First-principles data

1. PtAl2 (space group Fm-3m), free-standing 0.58 nm diameter [100] nanowire, 9 atoms per repeat, as Al6Pt3, 300 K, current along the wire: PBEsol + non-self-consistent spin-orbit coupling on rescaled r2SCAN geometries (remark: not checked against measurements) ballistic conductance (Fermi level shifted by -0.2 eV) 1.56 G₀, ballistic conductance (Fermi level shifted by -0.1 eV) 0.0962 G₀, ballistic conductance (Fermi level shifted by +0.1 eV) 0.148 G₀, ballistic conductance (Fermi level shifted by +0.2 eV) 1.34 G₀
2. Ta2Si (space group I4/mcm, tetragonal), freestanding [110]-oriented nanowire, 0.48 nm in diameter,, longitudinal transport at 300 K, one 10-atom Ta6Si4 unit per period: RPBE on rescaled r2SCAN geometries (remark: not checked against measurements) ballistic conductance (Fermi level shifted by -0.2 eV) 2.67 G₀, ballistic conductance (Fermi level shifted by -0.1 eV) 2.21 G₀, ballistic conductance (Fermi level shifted by +0.1 eV) 1.93 G₀, ballistic conductance (Fermi level shifted by +0.2 eV) 2.23 G₀